DFT results

Within rev-vdW-DF2//r2SCAN+rVV10, the reaction O-H* + MoO2Cl2 → O-MoO2Cl* + HCl (first ligand exchange) on hydroxylated anatase TiO2(001) with 4.7 terminal OH/nm² (in-plane supercell area 1.28 nm²) (remark: not checked against measurements) is found to have a reaction energy (from the separated reactants to the separated products) of -0.07 eV, a reaction energy (from the separated reactants to the separated products, at the best site found) of -0.32 eV, a reaction energy (from the separated reactants to the adsorbed products, before desorption) of -0.54 eV and a desorption energy of the gaseous product of 0.47 eV. cleavage of hydrogen from surface-bound AlHCl, with AlCl and H both staying adsorbed, on RuAl(100) terminated by aluminum was studied in rev-vdW-DF2 (remark: this method puts whole depositions too far uphill), where its reaction energy (each species adsorbed separately) equals 0.62 eV. The reaction Si-Si + H2O → Si-OH + H-Si of one molecule with one Si-Si bond in amorphous SiOₓ with x = 1.75 (modelled as Si40O70) (lowest found in a search over such bonds) was studied in r2SCAN on r2SCAN+rVV10 geometries (remark: the same calculation in r2SCAN+rVV10 missed its lab check on reaction energies; the glass is a bond-switching model), where its reaction energy (from the free gas and the empty glass, negative if favourable) equals -0.56 eV. The ligand transfer F* + AlCl3 → Cl* + AlFCl2, which hands Cl to a top Zn atom (originally bonded to 4 F and 1 O) on fluorinated wz-ZnO(10-10), 11.9 F nm⁻² (1.34 nm² slab cell) was studied in HSE06-D3(BJ)//r2SCAN+rVV10 (remark: not checked against measurements; other bonds change too; the surface is metastable, as it has a lower form), where its reaction energy (from the separated reactants to the separated products) equals -0.80 eV, its reaction energy (from the separated reactants to the adsorbed products, before desorption) equals -3.48 eV and its desorption energy of the gaseous product equals 2.68 eV. Within r2SCAN on r2SCAN+rVV10 geometries, the reaction Si-O + CH3OH → Si-OCH3 + H-O of one molecule with one Si-O bond in SiO2 (amorphous) (mean from a sample of 3 typical bonds) (remark: the same calculation in r2SCAN+rVV10 missed its lab check on reaction energies; a learned potential made the glass) is found to have a reaction energy (from the free gas and the empty glass, negative if favourable) of 0.94 eV. Within HSE06-D3(BJ)//r2SCAN+rVV10 with a ωB97M-V cluster correction, the etch step (*Si)2SiBr2 → the surface without it + SiBr2(g) (SiBr2 leaving; once the site has reacted with 1 HBr) on Si(100)-(2×1), with one Br on each dimer atom (1.18 nm² cell) (remark: not checked against measurements; includes the strain of a crowded layer) is found to have a reaction energy (to the adsorbed products, before desorption) of 1.83 eV. The reaction Hf(NMe2)4 → C8H23HfN4* + H* (by C-H scission; Hf(NMe2)4 = tetrakis(dimethylamido)hafnium) at a full inhibitor layer of (dimethylamino)trimethylsilane (bound by SiMe3(NMe2) → SiC5H14N* + ½ H2; 2.0 per nm²) on bare Mo(110) surface (in-plane cell area 1.54 nm²) was studied in r2SCAN+rVV10 (remark: not checked against measurements; the inhibitors move aside, over an unknown barrier), where its reaction energy (from the separated reactants to the adsorbed products) equals 0.09 eV. Within rev-vdW-DF2, the reaction Al(C2H5)F* → AlF* + C2H5* on Al-terminated γ-TiAl(110) (remark: this method puts whole depositions too far uphill) is found to have a reaction energy (each species adsorbed separately) of 0.55 eV.